First-principles data

Q: What does ωB97X-D3(BJ) give for the gas-phase protolysis transition state [WF6···(CH3)2NNH2]‡ leading to W(CH3N(CH3)NH)F5 + HF (singlet path)?
A: The magnitude of the imaginary frequency is 838 cm-1 and the total Hirshfeld charge on the first reactant's atoms is -0.43 e.

Q: What does ωB97X-D3(BJ) give for the transition state of the gas-phase abstraction Pt(MeCp)(CH3)3 + CH3 → Pt(cyclo[C(CH2)CHCHCHCH])(CH3)3 + CH4 (doublet path)?
A: The magnitude of the imaginary frequency is 1732 cm-1, the total Hirshfeld charge on the first reactant's atoms is 0.01 e and the net spin population on the first reactant's atoms is 0.46.

Q: What does ωB97X-D3(BJ) give for the transition state (TS) of the reaction Si(CH3)3(OCH3)(g) + SiH(OSiH3)3(g) → Si(CH3)3(Si(OSiH3)3)(g) + CH3OH(g) (singlet path; second reactant: a molecular model of a hydride; surface modeled: silica)?
A: The magnitude of the imaginary frequency is 242 cm-1 and the total Hirshfeld charge on the first reactant's atoms is 0.20 e.

Task: estimate the ωB97X-D3(BJ) result for the transition state of the gas-phase reaction Mo(CO)5 + Si(OH)(NH2)3 → MoH(OSi(NH2)3)(CO)5 (singlet path; second reactant: a molecular model of a silanol on nitride; surface modeled: silicon nitride).
Answer: magnitude of the imaginary frequency 1152 cm-1, C-H distance (additional bond between the two reactants) 1.62 Å, C-H Mayer bond order (additional bond between the two reactants) 0.24 and total Hirshfeld charge on the first reactant's atoms 0.21 e

Q: What does ωB97X-D3(BJ) give for the gas-phase TS for protolytic formation of Ir(NH2NH)(CO)3 from Ir(CH2CHCH2)(CO)3 and N2H4 with release of CH3CHCH2 (singlet path)?
A: The magnitude of the imaginary frequency is 1356 cm-1 and the total Hirshfeld charge on the first reactant's atoms is -0.05 e.

Task: estimate the ωB97X-D3(BJ) result for the gas-phase TS for protolytic formation of Ga(CH3)2I from Ga(CH3)3 and HI with release of CH4 (singlet path).
Answer: magnitude of the imaginary frequency 704 cm-1 and total Hirshfeld charge on the first reactant's atoms 0.01 e

Q: What does ωB97X-D3(BJ) give for the transition state of the gas-phase abstraction Ru(C2H5)Cp(CO)2 + NH2 → Ru(C2H4)Cp(CO)2 + NH3 (doublet path)?
A: The magnitude of the imaginary frequency is 1622 cm-1, the total Hirshfeld charge on the first reactant's atoms is 0.09 e and the net spin population on the first reactant's atoms is 0.44.

Task: estimate the ωB97X-D3(BJ) result for the transition state of the gas-phase addition WOCl4 + SiH4 → W(SiH3)(OH)Cl4 (singlet path).
Answer: magnitude of the imaginary frequency 1498 cm-1, W-H distance (additional bond between the two reactants) 1.89 Å, W-H Mayer bond order (additional bond between the two reactants) 0.21 and total Hirshfeld charge on the first reactant's atoms -0.12 e

Task: estimate the ωB97X-D3(BJ) result for the first-order saddle point along the gas-phase abstraction path from Al(C2H5)3 + OH to Al(C2H4)(C2H5)2 + H2O (doublet path).
Answer: magnitude of the imaginary frequency 1232 cm-1, Al-O distance (additional bond between the two reactants) 1.87 Å, Al-O Mayer bond order (additional bond between the two reactants) 0.72, total Hirshfeld charge on the first reactant's atoms 0.09 e and net spin population on the first reactant's atoms 0.90

Task: estimate the ωB97X-D3(BJ) result for the transition state of the gas-phase silylation TiF4 + SiH2Cl2 → Ti(SiHCl2)F3 + HF (singlet path).
Answer: magnitude of the imaginary frequency 808 cm-1, Ti-H distance (additional bond between the two reactants) 1.95 Å, Ti-H Mayer bond order (additional bond between the two reactants) 0.17 and total Hirshfeld charge on the first reactant's atoms -0.10 e

Task: estimate the ωB97X-D3(BJ) result for the MoO2Cl2 + HCHO → Mo(HCOO)(OH)Cl2 addition transition state in the gas phase (triplet path, step 1 of 2).
Answer: magnitude of the imaginary frequency 359 cm-1, Mo-O distance (additional bond between the two reactants) 2.18 Å, Mo-O Mayer bond order (additional bond between the two reactants) 0.38, total Hirshfeld charge on the first reactant's atoms -0.17 e and net spin population on the first reactant's atoms 1.81

Q: What does ωB97X-D3(BJ) give for the transition state for gas-phase oxidative addition of NH3 to IrH(CO)3 to give IrH2(NH2)(CO)3 (singlet path)?
A: The magnitude of the imaginary frequency is 1412 cm-1 and the total Hirshfeld charge on the first reactant's atoms is 0.05 e.